Crystal & Space group & Case & Functional & Result \\
\hline
Li3H3I2ClBr3 & #8 & (001) in-plane biaxial strain of -0.5% & GGA-PBEsol & lowest zone-centre optic mode frequency (negative when imaginary) 26.42 cm-1; mean clamped-ion dielectric constant 3.255; long-wavelength refractive index n_∞ averaged over polarisation directions 1.804 \\
CaTiSb2 & R3m & - & GGA-PBEsol & lowest zone-centre optic mode frequency (negative when imaginary) 112.3 cm-1 \\
RuCu2Al3 & #164 & - & GGA-PBEsol & lowest zone-centre optic mode frequency (negative when imaginary) 120.7 cm-1; ρ_ph(300 K) in the ab plane 10.47 μΩ-cm; ρ_ph(300 K) along c 12.88 μΩ-cm; electron-phonon coupling parameter 0.248; mean free path of electrons at 300 K 12.79 nm \\
MnVCo6Ga4 & #12 & - & SevenNet-0 (machine-learned potential) & lowest zone-centre optic mode frequency (negative when imaginary) 62.03 cm-1 \\